[r²SCAN] Sc₆InAs₂Se₃ (C2/m, No. 12): interband imaginary permittivity ε″ at 3 eV = 8.3, interband imaginary permittivity ε″ at 5 eV = 8.7
[r²SCAN] Ca3Au4Ga7 (C2/m): interband imaginary permittivity ε″ at 0.5 eV = 87, interband imaginary permittivity ε″ at 0.75 eV = 76, interband imaginary permittivity ε″ at 1 eV = 60, interband imaginary permittivity ε″ at 1.25 eV = 43, interband imaginary permittivity ε″ at 1.5 eV = 37, interband imaginary permittivity ε″ at 2 eV = 22
[r²SCAN] La2PdPt4Sb3 (P-4m2): interband imaginary permittivity ε″ at 3 eV = 11, interband imaginary permittivity ε″ at 5 eV = 8.1
[r²SCAN] Au6Bi5 (Cmmm): interband imaginary permittivity ε″ at 3 eV = 12, interband imaginary permittivity ε″ at 5 eV = 4.8
[r²SCAN] La₂RhGe (P2₁/m, No. 11): interband imaginary permittivity ε″ at 0.5 eV = 23, interband imaginary permittivity ε″ at 0.75 eV = 27, interband imaginary permittivity ε″ at 1 eV = 27, interband imaginary permittivity ε″ at 1.25 eV = 26, interband imaginary permittivity ε″ at 1.5 eV = 21, interband imaginary permittivity ε″ at 2 eV = 17
[r²SCAN] Pd₄Au₃Pb (I4/mmm, No. 139): interband imaginary permittivity ε″ at 3 eV = 9.8, interband imaginary permittivity ε″ at 5 eV = 6.4
[r²SCAN] La₂CuZnO₆ (R3̄, No. 148): interband imaginary permittivity ε″ at 0.5 eV = 8.2, interband imaginary permittivity ε″ at 0.75 eV = 2.8, interband imaginary permittivity ε″ at 1 eV = 3.3, interband imaginary permittivity ε″ at 1.25 eV = 15, interband imaginary permittivity ε″ at 1.5 eV = 15, interband imaginary permittivity ε″ at 2 eV = 6.5
[r²SCAN] Ca₃NiAl₃Ge₂ (P6̄2m, No. 189): interband imaginary permittivity ε″ at 3 eV = 15, interband imaginary permittivity ε″ at 5 eV = 5.7
[r²SCAN] MoRhPt (Imm2): interband imaginary permittivity ε″ at 0.5 eV = 49, interband imaginary permittivity ε″ at 0.75 eV = 40, interband imaginary permittivity ε″ at 1 eV = 41, interband imaginary permittivity ε″ at 1.25 eV = 45, interband imaginary permittivity ε″ at 1.5 eV = 46, interband imaginary permittivity ε″ at 2 eV = 46
[r²SCAN] Ba2Pt6ZnSn (C2/m): interband imaginary permittivity ε″ at 3 eV = 13, interband imaginary permittivity ε″ at 5 eV = 4.8
[r²SCAN] IrZnIn4 (I4/mcm): interband imaginary permittivity ε″ at 3 eV = 20, interband imaginary permittivity ε″ at 5 eV = 7.0
[r2SCAN+rVV10] ThBiSb (P4/nmm, No. 129): interband imaginary permittivity ε″ at 0.5 eV = 31, interband imaginary permittivity ε″ at 0.75 eV = 28, interband imaginary permittivity ε″ at 1 eV = 22, interband imaginary permittivity ε″ at 1.25 eV = 11, interband imaginary permittivity ε″ at 1.5 eV = 8.3, interband imaginary permittivity ε″ at 2 eV = 14
[r²SCAN] TaRu₃ (Pm3̄m, No. 221): interband imaginary permittivity ε″ at 3 eV = 30, interband imaginary permittivity ε″ at 5 eV = 15
[r²SCAN] Mg₅PdPt₄ (P4/mmm, No. 123): interband imaginary permittivity ε″ at 0.5 eV = 15, interband imaginary permittivity ε″ at 0.75 eV = 21, interband imaginary permittivity ε″ at 1 eV = 26, interband imaginary permittivity ε″ at 1.25 eV = 24, interband imaginary permittivity ε″ at 1.5 eV = 21, interband imaginary permittivity ε″ at 2 eV = 14
[r²SCAN] PdPt₈B₅ (C2/m, No. 12): interband imaginary permittivity ε″ at 3 eV = 15, interband imaginary permittivity ε″ at 5 eV = 12
[r²SCAN] Ru₅Rh (Amm2, No. 38): interband imaginary permittivity ε″ at 3 eV = 34, interband imaginary permittivity ε″ at 5 eV = 8.4
[r²SCAN] ScTiZn2 (P4/mmm): interband imaginary permittivity ε″ at 0.5 eV = 18, interband imaginary permittivity ε″ at 0.75 eV = 16, interband imaginary permittivity ε″ at 1 eV = 19, interband imaginary permittivity ε″ at 1.25 eV = 28, interband imaginary permittivity ε″ at 1.5 eV = 21, interband imaginary permittivity ε″ at 2 eV = 20
[r²SCAN] Y₂Rh₃CuGa₄ (P4̄m2, No. 115): interband imaginary permittivity ε″ at 0.5 eV = 86, interband imaginary permittivity ε″ at 0.75 eV = 57, interband imaginary permittivity ε″ at 1 eV = 34, interband imaginary permittivity ε″ at 1.25 eV = 30, interband imaginary permittivity ε″ at 1.5 eV = 20, interband imaginary permittivity ε″ at 2 eV = 12
[r²SCAN] HfZr3Sn2C2 (P3m1): interband imaginary permittivity ε″ at 0.5 eV = 23, interband imaginary permittivity ε″ at 0.75 eV = 28, interband imaginary permittivity ε″ at 1 eV = 23, interband imaginary permittivity ε″ at 1.25 eV = 18, interband imaginary permittivity ε″ at 1.5 eV = 17, interband imaginary permittivity ε″ at 2 eV = 16
[r²SCAN] Y₂PdAg (P2₁/m, No. 11): interband imaginary permittivity ε″ at 0.5 eV = 56, interband imaginary permittivity ε″ at 0.75 eV = 53, interband imaginary permittivity ε″ at 1 eV = 35, interband imaginary permittivity ε″ at 1.25 eV = 25, interband imaginary permittivity ε″ at 1.5 eV = 18, interband imaginary permittivity ε″ at 2 eV = 12
[r²SCAN] HfCu₂ (P6/mmm, No. 191): interband imaginary permittivity ε″ at 0.5 eV = 62, interband imaginary permittivity ε″ at 0.75 eV = 52, interband imaginary permittivity ε″ at 1 eV = 44, interband imaginary permittivity ε″ at 1.25 eV = 45, interband imaginary permittivity ε″ at 1.5 eV = 36, interband imaginary permittivity ε″ at 2 eV = 24
[r²SCAN] Mn₂Ge (P6̄2m, No. 189): interband imaginary permittivity ε″ at 0.5 eV = 34, interband imaginary permittivity ε″ at 0.75 eV = 28, interband imaginary permittivity ε″ at 1 eV = 34, interband imaginary permittivity ε″ at 1.25 eV = 36, interband imaginary permittivity ε″ at 1.5 eV = 26, interband imaginary permittivity ε″ at 2 eV = 22
[r²SCAN] BaRu4Sn6 (I-42m): interband imaginary permittivity ε″ at 0.5 eV = 42, interband imaginary permittivity ε″ at 0.75 eV = 13, interband imaginary permittivity ε″ at 1 eV = 12, interband imaginary permittivity ε″ at 1.25 eV = 16, interband imaginary permittivity ε″ at 1.5 eV = 18, interband imaginary permittivity ε″ at 2 eV = 17
[r²SCAN] LaRhC₂ (Cc, No. 9): interband imaginary permittivity ε″ at 0.5 eV = 4.5, interband imaginary permittivity ε″ at 0.75 eV = 4.7, interband imaginary permittivity ε″ at 1 eV = 8.8, interband imaginary permittivity ε″ at 1.25 eV = 8.0, interband imaginary permittivity ε″ at 1.5 eV = 8.2, interband imaginary permittivity ε″ at 2 eV = 18